First-principles data

A (010)-oriented surface of silicon(IV) oxide (SiO2) [Pna2_1] (film 7.1 angstroms in thickness) was studied in DFT (PBEsol), where its surface energy per unit area equals 2.03 J m⁻². In the lab, SiO2 (phase not stated) shows a mean surface energy of 0.287 J/m² (surface free energy in vacuo).
A (001)-oriented surface of silver(I) perrhenate (AgReO4) [I4_1/a] (film 11.3 angstroms in thickness) was studied in DFT (r2SCAN), where its electron affinity (EA) equals 5.13 eV.
A (10-10)-oriented surface of gallium mononitride (GaN) (film 5.5 angstroms in thickness) was studied in revPBE+D3(BJ), where its E_vac − E_VBM equals 5.48 eV. Experiment gives GaN (P63mc) an ionisation energy of 7.5 eV (p-type; sum of electron affinity and band gap).
Within HSE03, a 2D form of diantimony triselenide (Sb2Se3) [Pnma] (2 ML) is found to have a calculated bandgap of 1.08 eV. In the lab, bulk Sb2Se3 (Pnma) shows a band gap of 1.2 eV (300 K).